Calculated properties

Q: What does HSE06 hybrid DFT give for HgCdS$_{2}$ (Pna2$_{1}$)?
A: The calculated VBM–CBM gap is 1.3 eV.

Task: estimate the HSE06 hybrid DFT result for LaEu2B2N4 (Immm).
Answer: calculated VBM–CBM gap 0.0 eV

Task: estimate the HSE06 hybrid DFT result for KPaO$_{2}$Se (P4mm).
Answer: calculated VBM–CBM gap 3.0 eV

Q: What does HSE06 hybrid DFT give for CaLa$_{4}$Si$_{3}$O$_{13}$ (P6$_{3}$)?
A: The calculated VBM–CBM gap is 6.5 eV.

Task: estimate the r2SCAN meta-GGA result for Ca$_{3}$Ga$_{2}$Sn$_{2}$ (C2/m).
Answer: calculated VBM–CBM gap 0.0 eV

Task: estimate the r2SCAN meta-GGA result for Ba$_{2}$LaNbO$_{6}$ (I4/m).
Answer: calculated VBM–CBM gap 3.6 eV

Measurements on NiMoO4 (C2/m) find a band gap of 2.0 eV.
Q: What does HSE06 hybrid DFT give for NiMoO4 (P21/c)?
A: The calculated VBM–CBM gap is 4.5 eV.

Q: What does r2SCAN+rVV10 give for CmBr$_{4}$ (P$\bar{1}$)?
A: The calculated VBM–CBM gap is 2.4 eV.

Q: What does r2SCAN meta-GGA give for K$_{3}$Na(SeO$_{3}$)$_{2}$ (P$\bar{3}$m1)?
A: The calculated VBM–CBM gap is 4.6 eV.

Q: What does HSE06 hybrid DFT give for RbKSnO$_{3}$ (C2/c)?
A: The calculated VBM–CBM gap is 3.8 eV.

Task: estimate the HSE06 hybrid DFT result for H$_{2}$SeBr$_{6}$ (C2/c).
Answer: calculated VBM–CBM gap 3.0 eV

Task: estimate the r2SCAN+U result for Mn$_{2}$CrF$_{6}$ (P4$_{2}$/mnm).
Answer: calculated VBM–CBM gap 1.7 eV

Q: What does HSE06 hybrid DFT give for C$_{20}$H$_{16}$F$_{8}$I$_{4}$O$_{4}$ (P$\bar{1}$)?
A: The calculated VBM–CBM gap is 4.7 eV.

Q: What does r2SCAN meta-GGA give for Ti$_{2}$VRh$_{9}$ (P4/mmm)?
A: The calculated VBM–CBM gap is 0.0 eV.

Task: estimate the r2SCAN meta-GGA result for Zr$_{5}$Ge$_{2}$Si$_{2}$ (Cmce).
Answer: calculated VBM–CBM gap 0.0 eV

Task: estimate the r2SCAN+U result for Cs$_{2}$Mn$_{3}$InF$_{12}$ (R$\bar{3}$m).
Answer: calculated VBM–CBM gap 0.0 eV